DFT results

1. rhombohedral Mo2CrN3 in R32: DFT-r2SCAN (remark: doubtful: it includes the strain energy of another functional's geometry) relative energy E_rel (reference: R-3 ordering) 72.40 meV atom⁻¹
2. rhombohedral GaAlO3 in R32, R32 configuration, 75% heteroatomic pairs: DFT-PBEsol relative energy E_rel (reference: R-3 ordering) 7.086 meV atom⁻¹